Calculated properties

When Bi substituting for Se (site 1 of 3) in CdHg4Se3Te2 [C2] (1 in 9) is calculated with LDA, the theoretical gap between filled and empty levels is 0.000 eV.

When a neutral Na vacancy in RbNa2Au3Bi2 [R-3m] (32-atom cell) is calculated with vdW-DF3-opt2, the theoretical gap between filled and empty levels is 0.000 eV.

When neutral V_Sb (site 3 of 3) in monoclinic GaAl5As3Sb3 [Pm] (supercell size: 24 atoms) is calculated with HSE06, the theoretical gap between filled and empty levels is 0.000 eV.

When Y substituting for Pd in pyrite-type PdN2 [Pa-3] (25% Y) is calculated with mBJ, the theoretical gap between filled and empty levels is 0.000 eV.

When rhombohedral NaErO2 [R-3m] is calculated with HLE16, the theoretical gap between filled and empty levels is 0.133 eV.

We ran M05-2X on LiUO3 [R3c] and found that its theoretical gap between filled and empty levels is 7.909 eV and its largest spin moment on one atom is 1.033 μB.

When Mn substituting for Cu in CuInHfSe4 [Imma] (1 in 4) is calculated with PBEsol (remark: doubtful: the moment doesn't fit the electron count, so bands are partly filled on this k-mesh), the theoretical gap between filled and empty levels is 0.000 eV.

We ran LDA on neutral Al_P (next to 4 Al) in trigonal ordered Ga0.5Al2.5N2P [P3m1] (supercell size: 36 atoms) and found that its theoretical gap between filled and empty levels is 0.000 eV.

We ran HSE06 on neutral Sr_i in trigonal SrRuAlO6 [P312] (supercell size: 27 atoms) and found that its theoretical gap between filled and empty levels is 0.493 eV, its net spin moment of the cell is 5 μB and its largest spin moment on one atom is 1.075 μB.

We ran DD-r2SCANH on Se_F (site 1 of 3) in triclinic Cs3YF6 [P-1] (1 out of 18) and found that its theoretical gap between filled and empty levels is 4.739 eV, its net spin moment of the cell is 1 μB and its largest spin moment on one atom is 0.738 μB.

When In substituting for Sn in Na2ZnSn2S6 [Fdd2] (1 in 8) is calculated with CAM-B3LYP, the theoretical gap between filled and empty levels is 3.795 eV, the net spin moment of the cell is 1 μB and the largest spin moment on one atom is 0.656 μB.

We ran HSE03 on Te_Br in a sheet of Sr2SeBr2 (1 out of 14) and found that its theoretical gap between filled and empty levels is 1.126 eV and its net spin moment of the cell is 1 μB.

We ran LDA on Se_P (site 1 of 4) in monoclinic ordered InP0.5As0.5 [Cm] (1 out of 8) and found that its theoretical gap between filled and empty levels is 0.000 eV.

When neutral Li_Th in monoclinic Li2ThTl2S4 [C2/m] (supercell size: 36 atoms) is calculated with DD-RSH-CAM, the theoretical gap between filled and empty levels is 0.000 eV.

We ran HSE06 on neutral V_Bi in orthorhombic Ga2BiSbO8 [Cmmm] (supercell size: 48 atoms) and found that its theoretical gap between filled and empty levels is 0.050 eV, its net spin moment of the cell is 5 μB and its largest spin moment on one atom is 0.782 μB.

When Ge_Sb in triclinic La3SbO3 [P-1] (1 out of 4) is calculated with HSE06, the theoretical gap between filled and empty levels is 0.000 eV.

We ran DD-RSH-CAM on Mo_Si in CdI2-type SiS2 (1 out of 9) and found that its theoretical gap between filled and empty levels is 1.464 eV, its net spin moment of the cell is 2 μB and its largest spin moment on one atom is 1.476 μB.

When Li_Te in beta-TeO3 (1 out of 8) is calculated with HSE06, the theoretical gap between filled and empty levels is 0.000 eV, the net spin moment of the cell is 5 μB and the largest spin moment on one atom is 0.649 μB.

When Ta_Ge in tetragonal GeS2 [P42/nmc] (1 out of 8) is calculated with HISS, the theoretical gap between filled and empty levels is 0.000 eV.

We ran HSE06 on a substitutional K impurity at the Ti site in anatase titania (1 in 10) and found that its theoretical gap between filled and empty levels is 0.259 eV, its net spin moment of the cell is 3 μB and its largest spin moment on one atom is 0.706 μB.

We ran r2SCAN+rVV10 on Te_Bi in tetragonal MgBi2O6 [P42/mnm] (1 out of 8) and found that its theoretical gap between filled and empty levels is 0.000 eV.

We ran HSE06 on Cl substituting for S (next to 1 Cu, 2 Sc and 1 Sn) in ScCuSnS3 [Cmc21] (16.7% Cl) and found that its theoretical gap between filled and empty levels is 0.000 eV.

When As substituting for Se (site 2 of 7) in Be3Cd2Zn2Se7 [Cm] (1 in 21) is calculated with HSE06, the theoretical gap between filled and empty levels is 0.000 eV.

When CdHg4Te5 [I-4m2] is calculated with LDA, the theoretical gap between filled and empty levels is 0.020 eV.